Calculated properties

rMS-RPBEl run on intermetallic CaAlIn (#139) finished: enthalpy of formation = -0.26 eV per atom
DFT (PBEsol) run on ordered WSi₀.₅Ge₀.₅ (#65) finished: enthalpy of formation = 0.27 eV per atom
DFT (PBEsol) run on intermetallic WNi₃ (#194) finished: enthalpy of formation = -0.07 eV per atom
DFT (PBEsol) run on CdAl2O4 (Pnma) finished: enthalpy of formation = -2.48 eV per atom; vs experiment: CdAl2O4 (phase not stated): formation enthalpy -1919 kJ/mol, or -2.8413 eV/atom (298 K)